{"formula": "gaseous WCl5(SMe)", "case": "name: pentachloro(methanethiolato)tungsten", "xc": "r2SCAN-D4//ωB97X-D3(BJ)", "remark": "not checked against measurements", "VIE [eV]": 9.27, "adiabatic ionisation energy to the rearranged cation [eV]": 8.88, "vertical electron affinity [eV]": 3.34, "adiabatic electron affinity [eV]": 3.69, "anion VDE [eV]": 3.72}
{"formula": "cubic ceria", "case": "La-on-Ce substitution (LaCe)", "xc": "DD-RSH-CAM", "remark": "this method missed its lab check", "most positive stable charge state [e]": 3, "lowest stable net charge [e]": -1}
{"formula": "hydroxylated (-111) surface of monoclinic ZrO2, with 4.5 bridging OH groups per nm²", "case": "reaction [C5H13O2Si]* + Ru(tmm)(CO)3 → [C5H13O2Si]Ru(tmm)(CO)2* + CO (Ru(tmm)(CO)3 = tricarbonyl(trimethylenemethane)ruthenium) at a full inhibitor layer of trimethoxy(propyl)silane (bound by Si(nPr)(OMe)3 + H* → SiC5H13O2* + CH4O; 2.3 per nm²), less one molecule per cell,, 1.33 nm² periodic slab, gas held at 10 Pa", "xc": "transition-state theory on rev-vdW-DF2//r2SCAN+rVV10", "remark": "not checked against measurements; from a constrained structure, not a true saddle; with estimated vibrations", "decadic logarithm of the rate coefficient in s⁻¹ for reaction out of the adsorbed state at 250 °C": -22.5}
{"formula": "heterostructure of monolayer HfS2 on polar monolayer CuInP2S6", "case": "√3×√3 on 1×1 cells, rotated by 30°, the polar layer strained to fit, as the polar layer's dipole switches from away from HfS2 to toward it", "xc": "HSE06-D3(BJ) on r2SCAN+rVV10 geometries", "remark": "not checked against measurements", "shift of the electrostatic potential in the vacuum above relative to that in the vacuum below [V]": 1.131}
{"formula": "interstitial H in amorphous In-Ga-Zn oxide (In:Ga:Zn = 1:1:4)", "case": "mean over O sites bonded to 2 Ga + 1 Zn", "xc": "r²SCAN", "remark": "a learned potential made the glass; not checked against measurements", "relative energy with respect to the average oxygen site, charge +1 [eV]": 0.18}
{"formula": "bare Si(100) slab with p(2×2) dimer buckling", "case": "Sn atom (in Cl2Sn; bonded to 2 Cl, and to Si of the surface) of reacted SnCl4 (split into Cl2Sn (on Si) and 2 × Cl (on Si)), adsorbed at an areal density of 0.85/nm²", "xc": "r2SCAN ΔSCF on r2SCAN+rVV10 geometries", "remark": "its lab check passed, but had no case like this; its calibration, in a metal, may not carry over; other products may be lower; less sure, as electrons probably drifted into a level that the hole pulls down", "Sn 3d5/2 binding energy (referenced to the vacuum level of the adsorbate-free surface, calibrated to one measured line) [eV]": 491.81}
{"formula": "Si-rich a-SiN:H with 13 at.% H (Si52N56H16 model)", "case": "reaction Si-Si + H2O → Si-OH + H-Si of one molecule with one Si-Si bond, one 2.26 Å bond screened for low saddle-point energy, nearest neighbours 3 N plus 1 Si for the attacked Si and 3 N plus 1 Si for the leaving Si, whose remaining bonds lie 96°, 109° and 122° from this one", "xc": "transition-state theory on r2SCAN+rVV10", "remark": "not checked against measurements; the glass is a bond-switching model; the highest of 2 saddles; no tunnelling or back reaction", "log10 prefactor (s⁻¹, incl. ZPE term, 25 °C)": 14.9, "log10 of the rate constant in s⁻¹ from the pre-reaction complex at 400 °C": 3.1, "log10 of the number of reactions per bond per second at 400 °C when equilibrated with the gas at 1 bar": -0.7, "log10 prefactor (s⁻¹, incl. ZPE term, 400 °C)": 13.8, "log10 of the rate constant in s⁻¹ from the pre-reaction complex at 900 °C": 7.4, "log10 of the number of reactions per bond per second at 900 °C when equilibrated with the gas at 1 bar": 1.9}
{"formula": "CH3NH(a) → CH3N(a) + H(a) on the Si-terminated (10-12) face of TaSi2", "xc": "rev-vdW-DF2", "remark": "not checked against measurements", "reaction energy for separately adsorbed reactants and products [eV]": -0.22}
{"formula": "(101)-oriented α-cristobalite SiO2 with a single-silanol surface concentration of 4.9 × 10¹⁴ cm⁻²", "case": "surface O atom (bonded to Si, and to Si of the adsorbate; 0.1 Å above the adsorbate-free surface's top heavy atom) beside the adsorbed product of the step O-SiMe2(NMe2)* + N2O → O-SiMe(NMe2)(OMe)* + N2 (earlier: SiMe2(NMe2)2 binds at O-H and loses NMe2 as HNMe2), adsorbed at an areal density of 0.61/nm²", "xc": "r2SCAN+rVV10", "remark": "the product may have lower forms", "O-Si bond distance [Å]": 1.62, "d(O–Si_ads) [Å]": 1.63}
{"formula": "monolayer MoS2, after replacing 2.9 S per nm² by O", "case": "1.40 nm² cell", "xc": "rev-vdW-DF2//r2SCAN+rVV10", "vacuum potential energy step change from the unmodified surface, relative to the deep-slab potential [eV]": 0.28}
{"formula": "amorphous InGaZnO4 of low density (4.75 g/cm³)", "case": "O atom (bonded to 1 In and 2 Zn; 2.65 Å from the defect) at an O vacancy holding two H (charge +2; as one H on metal and a hydroxyl; the missing O was bonded to 2 In and 1 Zn; nearest metals In at 2.0 Å, Zn at 2.5 Å, Zn at 2.8 Å, Zn at 3.7 Å and Ga at 4.0 Å)", "xc": "HSE06 on r2SCAN geometries", "remark": "such values missed their lab check; a learned potential made the glass; includes a lasting rearrangement of the glass", "¹⁷O C_Q [MHz]": 5.35}
{"formula": "gas-phase reaction AgCl(NH3) → AgCl + NH3", "xc": "PBE0-D3(BJ)", "R(Ag-N_LG) in the reactant, LG = leaving group [Å]": 2.158, "total Wiberg-Mayer bond index to the leaving ligand": 0.31, "relaxed stretching force constant of the bond being broken [N/m]": 115, "q_Bader(leaving ligand) in the reactant [e]": 0.17, "ΔE_elec for dissociation into unrelaxed fragments [kJ/mol]": 132}
{"formula": "gaseous Nb(O)Me2⁻", "case": "triplet, anion of: dimethyloxoniobium", "xc": "ωB97X-D3(BJ)", "remark": "a ground state's spin is unsure", "ZPE correction [eV]": 1.891}
{"formula": "electron-impact ion-pair formation from gas-phase VO2F giving VO2⁺ and F⁻", "xc": "r2SCAN-D4//ωB97X-D3(BJ)", "remark": "not checked against measurements", "minimum energy thermochemically required for the reaction at 0 K [eV]": 11.14}
{"formula": "reactant complex (RC) of the protolysis NbCl5(g) + N2H4(g) → Nb(NH2NH)Cl4(g) + HCl(g)", "case": "in the singlet electronic state", "xc": "PW6B95-D3(BJ)//ωB97X-D3(BJ)", "remark": "not checked against measurements", "enthalpy minus the summed enthalpies of the isolated reactants, all at 298 K [kJ/mol]": -113.6}
{"formula": "Ru(0001), with a quarter layer of O in hcp hollows (2×2)", "case": "C atom (bonded to 3 H, and to 3 Ru of the surface) of intact adsorbed CH3, coverage 0.99 per nm²", "xc": "PBEsol ΔSCF on r2SCAN+rVV10 geometries", "C 1s core-level binding energy relative to EF (calibrated against one experimental peak) [eV]": 284.01}
{"formula": "CH3CH2CH3 adsorbed on Ni(111)", "xc": "rev-vdW-DF2", "remark": "this method missed its lab check on binding energies", "adsorption Gibbs free energy ΔG_ads(T, p) at T = 200 °C and p = 10 Pa, harmonic approximation [eV]": 0.71, "adsorption Gibbs free energy ΔG_ads(T, p) at T = 300 °C and p = 10 Pa, harmonic approximation [eV]": 0.93, "adsorption Gibbs free energy ΔG_ads(T, p) at T = 400 °C and p = 10 Pa, harmonic approximation [eV]": 1.14}
{"formula": "hydroxylated m-HfO2(-111) slab with 2.3 singly coordinated and 2.3 bridge-bonded OH groups per nm² of surface", "case": "Si atom (in Cl5Si2; bonded to 3 Cl and Si) of the adsorbed product of the step O-H* + Si2Cl6 → O-Si(SiCl3)Cl2* + HCl (SiCl3 = trichlorosilyl), adsorbed at an areal density of 0.76/nm²", "xc": "PBEsol ΔSCF on r2SCAN+rVV10 geometries", "remark": "its lab check passed, but had no case like this; the product may have lower forms", "Si 2p3/2 binding energy (referenced to the vacuum level of the adsorbate-free surface, calibrated to one measured line) [eV]": 106.69}
{"formula": "amorphous Ga-Zn oxide (Ga:Zn = 5:1)", "case": "Ga atom (bonded to 4 O at 1.77 to 1.87 Å), defect-free, quenched sample 1", "xc": "HSE06 on r2SCAN geometries", "remark": "such values missed their lab check; a learned potential made the glass", "⁷¹Ga quadrupole coupling constant (C_Q) [MHz]": -19.0}
{"formula": "a-InGaZnO (In:Ga:Zn = 1:3:6)", "case": "H atom (neighbours Zn at 1.76 Å (which has 4 O), Zn at 1.81 Å (3 O), Zn at 2.11 Å (4 O); nearest O at 2.32 and 2.52 Å) with the most spin in its sphere at interstitial H (charge 0; as H on metal; nearest metals Zn at 1.8 Å, Zn at 1.8 Å, Zn at 2.1 Å, Zn at 2.4 Å and Ga at 3.0 Å)", "xc": "r²SCAN", "remark": "a learned potential made the glass; the structure isn't a minimum in HSE06; this form is never the stable one in HSE06", "isotropic hyperfine coupling a_iso(¹H) [MHz]": 568, "smallest-magnitude principal value of the ¹H hyperfine tensor [MHz]": 567, "principal value of A(¹H) with the second-largest magnitude [MHz]": 568, "¹H hyperfine interaction along the principal axis of strongest coupling [MHz]": 571}
{"formula": "molybdenum disilicide (MoSi2)", "case": "(1 1 -1) face, C11b structure, unreconstructed, vicinal to (110), lowest-energy edge termination in PBEsol at midway chemical potentials, whose least coordinated atom is Si with 5 neighbours, with 1 more Si atom per period than the crystal and its terraces would have", "xc": "r2SCAN+rVV10 on rescaled PBEsol geometries", "remark": "not checked against measurements", "workfunction [eV]": 4.40}
{"formula": "clean W(110)", "case": "reaction MoCp2H2 → MoH(C5H5)2* + H* (MoCp2H2 = bis(cyclopentadienyl)dihydridomolybdenum) at a full inhibitor layer of acetylacetone (enol) (bound by Hacac → C5H7O2* + ½ H2; 2.7 per nm²), 1.48 nm² periodic slab, gas held at 10 Pa", "xc": "transition-state theory on r2SCAN+rVV10", "remark": "not checked against measurements; a higher saddle may lie on the way; from a constrained structure, not a true saddle; other bonds change too; the inhibitors move aside, over an unknown barrier; the top may be a constrained point on the way into the layer; with estimated vibrations", "log10 of the attempt frequency for reaction from the adsorbed state in s⁻¹ at 250 °C": 12.1, "decadic logarithm of the rate coefficient in s⁻¹ for reaction out of the adsorbed state at 250 °C": -13.8}
{"formula": "iPrOH adsorbed on a free monolayer of WSe2", "case": "non-dissociative adsorption, θ = 0.66 nm⁻²", "xc": "rev-vdW-DF2//r2SCAN+rVV10", "remark": "not checked against measurements", "adsorbate binding energy Eb (more negative = stronger binding) [eV]": -0.30}
{"formula": "H diffusion toward the bulk at the Ir(100) surface", "case": "H coverage 1.7 atoms/nm², from the most stable subsurface site up to 2.15 Å deep to the most stable site at 2.15–4.3 Å depth, tunneling neglected", "xc": "RPBE + harmonic transition-state theory on rescaled rev-vdW-DF2 geometries and vibrations", "remark": "the real surface reconstructs, unlike this one", "log₁₀(k/s⁻¹) at 200 °C": 9.1, "log₁₀(k/s⁻¹) at 300 °C": 9.7, "log₁₀(k/s⁻¹) at 400 °C": 10.2}
{"formula": "P42/nmc tetragonal ZrO2 containing 6.25% germanium on the metal sites", "case": "Zr30Ge2O64 SQS supercell, one configuration, matched to the polar phase's (111) plane at -3% biaxial strain, own lowest-energy orientation", "xc": "LDA", "remark": "not checked against measurements; the tetragonal cell is distorted, and is tetragonal only on average", "smallest pseudocubic lattice constant [Å]": 5.005, "pseudocubic lattice parameter bpc, with apc ≤ bpc ≤ cpc [Å]": 5.015, "length of the longest pseudocubic cell edge [Å]": 5.160}
{"formula": "gallium nitride (GaN)", "case": "complex of a Sn-on-Ga substitution and an O-on-N substitution (SnGa–ON), charge state 0", "xc": "r²SCAN", "mean Bader charge on 2 Ga atoms at 2.2 Å from the defect centre [e]": 1.64, "atoms-in-molecules (AIM) charge of one gallium atom 2.3 Å from the defect's center [e]": 1.66, "mean Bader charge on 2 N atoms at 2.9 Å from the defect centre [e]": -1.61, "mean Bader charge on 2 N atoms at 3.0 Å from the defect centre [e]": -1.62, "atoms-in-molecules (AIM) charge of one gallium atom 3.1 Å from the defect's center [e]": 1.61, "mean Bader charge on 2 N atoms at 3.2 Å from the defect centre [e]": -1.61}
{"formula": "anatase titanium dioxide", "case": "N-on-O substitution (NO), charge 0, spin 1/2, about C2v symmetry, nucleus: O with 3 Ti at 1.93 to 1.99 Å, 2.75 Å from the atom with the most spin, mean of 4 alike", "xc": "r2SCAN on HSE06 geometries", "remark": "this charge is never the stable one; in a test radical the isotropic part was over 25% off the all-electron value", "isotropic hyperfine interaction with the oxygen-17 nucleus [MHz]": -12.3, "anisotropic part b of the ¹⁷O hyperfine interaction (A∥ = a_iso + 2b) [MHz]": -6.51}
{"formula": "adsorbed CH3CHNCH3 on Ni/Si-terminated NiSi(111)", "xc": "detailed balance with unit sticking on rev-vdW-DF2", "remark": "this method missed its lab check on binding energies", "common logarithm of the desorption rate coefficient k_des in s⁻¹ at 200 °C": -4.3, "common logarithm of the desorption rate coefficient k_des in s⁻¹ at 300 °C": -0.3, "common logarithm of the desorption rate coefficient k_des in s⁻¹ at 400 °C": 2.4}
{"formula": "a-In-Ga-O (cation ratio In:Ga = 1:2)", "case": "O atom (neighbours Ga at 1.83 Å (which has 4 O), In at 2.09 Å (4 O), Ga at 2.11 Å (5 O); 2.02 Å from the defect) at an O vacancy (charge +1; the missing O was bonded to 1 In and 2 Ga; nearest metals In at 1.9 Å, Ga at 1.9 Å, Ga at 2.3 Å, Ga at 3.1 Å and Ga at 3.7 Å)", "xc": "r²SCAN", "remark": "a learned potential made the glass; this form is never the stable one in HSE06", "s-projected atomic spin population (PAW sphere) [electrons]": 0.007, "p-electron spin moment of the atom within its PAW sphere [electrons]": 0.059}
{"formula": "carbon (C)", "sg": "Fd-3m, #227", "case": "C knock-on, PKA coordinated by 4 C, 184-atom supercell, 0 K, recoil direction [-0.04 -0.73 1], 35° from the direction to a bonded neighbor, impact parameter 0.4 Å with the C atom 2.5 Å ahead, single trajectory, PKA energy 27.1 eV", "xc": "r²SCAN", "remark": "not checked against measurements", "stored defect energy after relaxation [eV]": 7.43}
{"formula": "initially bare Cu(100), after adsorbing 7.9 O per nm²", "case": "1.01 nm² cell", "xc": "r2SCAN+rVV10", "initial mean Bader charge of surface Cu later bonded to 2 added O [e]": -0.02, "mean net atomic charge (Bader) after modification, surface Cu with 2 added O neighbours [e]": 0.50, "mean Cu–Cu back-bond length before modification, for back bonds that stay intact, surface Cu bonded to 2 of the added O [Å]": 2.499, "mean d(Cu–Cu) of intact back bonds, post-modification, surface Cu with 2 added O [Å]": 2.553}
{"formula": "adsorbed tantalum cluster of 6 atoms on clean TaC(100)", "case": "putative global minimum, unreacted with the surface", "xc": "PBEsol", "remark": "the same calculation in r2SCAN+rVV10 missed its lab check; a larger cell may hold a lower, longer shape", "Eb/n relative to isolated adatoms (positive = attractive) [eV]": 1.97, "reaction energy for cluster(N) → cluster(N−1) + isolated adatom, all adsorbed [eV]": 2.92, "excess energy per atom relative to the bulk metal [eV]": 1.18, "binding energy per atom relative to free atoms (positive = bound) [eV]": 7.75, "ΔE of fission into supported clusters of size 4 and 2 [eV]": 2.14}